1. hydroxylated α-Al₂O₃(1-102) with 4.1 terminal and 4.1 bridging OH per nm², ordered monolayer of the aminosilane C14H16F17NSi (O-H* + R-SiMe2(NMe2) → O-SiMe2R* + HNMe2, R = 1H,1H,2H,2H-perfluorodecyl): r2SCAN+rVV10 on rev-vdW-DF2 geometries (remark: this kind of calculation missed its lab check) coverage Γ with the lowest energy per adsorbed molecule (2.05 or 2.74) 2.05 molecules/nm²
2. clean tungsten (110) surface, ordered monolayer of the carboxylic acid C12H25NO2 (R-COOH → RCOO* + ½ H2, R = 11-aminoundecyl): BEEF-vdW on rev-vdW-DF2 geometries (remark: this kind of calculation missed its lab check; at one density or more, a carboxylate has bent over, and binds through its carbon too) molecular areal density of lowest energy per molecule (candidates 3.54, 4.04 and 4.72) 4.04 molecules/nm²
3. clean (110) facet of RuAl, ordered monolayer of the phosphonic acid C8H19O3P (R-PO(OH)2 → RPO3* + H2, R = octyl): optB88-vdW on rev-vdW-DF2 geometries (remark: this kind of calculation missed its lab check; r2SCAN+rVV10's magnetism here may be an artefact; at one density or more, the molecules pull a cation off the surface, and may etch it) coverage Γ with the lowest energy per adsorbed molecule (3.19 or 3.99) 3.19 molecules/nm²
4. clean tantalum (110) surface, ordered monolayer of the alkyne C12H5F17 (R-C≡CH → RCC* + ½ H2, R = 1H,1H,2H,2H-perfluorodecyl): BEEF-vdW on rev-vdW-DF2 geometries (remark: this kind of calculation missed its lab check) molecular areal density of lowest energy per molecule (candidates 2.61, 3.26 and 3.72) 3.26 molecules/nm²
5. hydroxylated rutile SnO2(110), with 4.7 terminal OH and 4.7 bridging OH per nm², ordered monolayer of the aminosilane C12H29NSi (O-H* + R-SiMe2(NMe2) → O-SiMe2R* + HNMe2, R = octyl): r2SCAN+rVV10 on rev-vdW-DF2 geometries (remark: this kind of calculation missed its lab check; sensitive to the slab's thickness) coverage Γ with the lowest energy per adsorbed molecule (2.33 or 3.11) 2.33 molecules/nm²
6. clean rutile TiO₂(110) slab, ordered monolayer of the thiol C7H8S (R-SH → RS* + H*, R = benzyl, H* on a surface anion): r2SCAN+rVV10 on rev-vdW-DF2 geometries (remark: this kind of calculation missed its lab check; sensitive to the slab's thickness; at one density or more, not every molecule is bonded to the surface; at one density or more, protons moved, so the layer isn't quite the equation's product) molecular areal density of lowest energy per molecule (candidates 2.61, 3.49 and 5.23) 3.49 molecules/nm²
7. clean (110) facet of NiAl, ordered monolayer of the alkyne C14H26 (R-C≡CH → RCC* + ½ H2, R = dodecyl): r2SCAN+rVV10 on rev-vdW-DF2 geometries (remark: this kind of calculation missed its lab check) coverage Γ with the lowest energy per adsorbed molecule (3.46 or 4.33) 4.33 molecules/nm²
8. bare rutile GeO2(110), ordered monolayer of the carboxylic acid C7H6O2 (R-COOH → RCOO* + H*, R = phenyl, H* on a surface anion): rev-vdW-DF2 (remark: this kind of calculation missed its lab check; sensitive to the slab's thickness) molecular areal density of lowest energy per molecule (candidates 2.8, 3.74 and 4.2) 2.80 molecules/nm²
9. clean rhodium (111) surface, ordered monolayer of the thiol C2H6S (R-SH → RS* + ½ H2, R = ethyl): rev-vdW-DF2 (remark: this kind of calculation missed its lab check) molecular areal density of lowest energy per molecule (candidates 4.02, 4.6 and 5.36) 4.02 molecules/nm²
10. clean gold (111) surface, ordered monolayer of the phosphonic acid C12H24F3O3P (R-PO(OH)2 → RPO3H* + ½ H2, R = 12,12,12-trifluorododecyl): optB88-vdW on rev-vdW-DF2 geometries (remark: this kind of calculation missed its lab check; without the herringbone reconstruction) molecular areal density of lowest energy per molecule (candidates 3.43, 3.92 and 4.58) 4.58 molecules/nm²
11. bare β-Ga₂O₃(010), ordered monolayer of the alcohol C12H26O (R-OH → RO* + H*, R = dodecyl, H* on a surface anion): BEEF-vdW on rev-vdW-DF2 geometries (remark: this kind of calculation missed its lab check; at one density or more, includes a rearrangement of the surface) molecular areal density of lowest energy per molecule (candidates 1.46, 2.91 and 4.37) 1.46 molecules/nm²
12. clean ruthenium (10-10) surface, ordered monolayer of the amine C12H27N (R-NH2 → RNH2*, R = dodecyl): r2SCAN+rVV10 on rev-vdW-DF2 geometries (remark: this kind of calculation missed its lab check) coverage Γ with the lowest energy per adsorbed molecule (3.49 or 4.36) 3.49 molecules/nm²
13. uncovered (0001) surface of the hexagonal phase of La₂O₃, ordered monolayer of the alcohol C8H18O (R-OH → RO* + H*, R = octyl, H* on a surface anion): BEEF-vdW on rev-vdW-DF2 geometries (remark: this kind of calculation missed its lab check; at one density or more, includes a rearrangement of the surface) molecular areal density of lowest energy per molecule (candidates 2.99, 3.74 and 4.99) 2.99 molecules/nm²
14. bare monoclinic ZrO₂(-111) substrate, ordered monolayer of the phosphonic acid C11H23O3P (R-PO(OH)2 → RPO3H* + H*, R = undec-10-enyl, H* on a surface anion): optB88-vdW on rev-vdW-DF2 geometries (remark: this kind of calculation missed its lab check; at one density or more, a proton has passed between the heads, so the equation gives their average form; at one density or more, protons moved, so the layer isn't quite the equation's product) coverage Γ with the lowest energy per adsorbed molecule (2.25 or 4.51) 2.25 molecules/nm²
15. bare tetragonal SrTiO3(001), TiO2-ended, ordered monolayer of the thiol C18H38S (R-SH → RS* + H*, R = octadecyl, H* on a surface anion): optB88-vdW on rev-vdW-DF2 geometries (remark: this kind of calculation missed its lab check; at one density or more, protons moved, so the layer isn't quite the equation's product) coverage Γ with the lowest energy per adsorbed molecule (3.3 or 4.95) 4.95 molecules/nm²
16. clean iridium (111) surface, ordered monolayer of the carboxylic acid C11H5F17O2 (R-COOH → RCOO* + ½ H2, R = 1H,1H,2H,2H-perfluorodecyl): rev-vdW-DF2 (remark: this kind of calculation missed its lab check) molecular areal density of lowest energy per molecule (candidates 2.24, 2.62 and 3.14) 3.14 molecules/nm²
17. Si(111), with one OH on each top Si atom, ordered monolayer of the silanetriol C18H40O3Si (O-H* + R-Si(OH)3 → O-Si(OH)2R* + H2O, R = octadecyl): rev-vdW-DF2 (remark: this kind of calculation missed its lab check; the silanes aren't cross-linked) coverage Γ with the lowest energy per adsorbed molecule (3.13 or 3.91) 3.13 molecules/nm²
18. clean aluminum (111) surface, ordered monolayer of the amine C10H6F17N (R-NH2 → RNH2*, R = 1H,1H,2H,2H-perfluorodecyl): r2SCAN+rVV10 on rev-vdW-DF2 geometries (remark: this kind of calculation missed its lab check) molecular areal density of lowest energy per molecule (candidates 2.42, 2.9 and 3.63) 2.42 molecules/nm²
19. bare θ-TaN(0001), ending in Ta, ordered monolayer of the carboxylic acid C11H5F17O2 (R-COOH → RCOO* + ½ H2, R = 1H,1H,2H,2H-perfluorodecyl): optB88-vdW on rev-vdW-DF2 geometries (remark: this kind of calculation missed its lab check; at one density or more, a carboxylate has bent over, and binds through its carbon too) molecular areal density of lowest energy per molecule (candidates 2.69, 3.36 and 3.84) 3.36 molecules/nm²
20. bare MgO(100), ordered monolayer of the sulfonic acid C18H38O3S (R-SO3H → RSO3* + H*, R = octadecyl, H* on a surface anion): BEEF-vdW on rev-vdW-DF2 geometries (remark: this kind of calculation missed its lab check) molecular areal density of lowest energy per molecule (candidates 3.25, 3.79 and 4.55) 3.25 molecules/nm²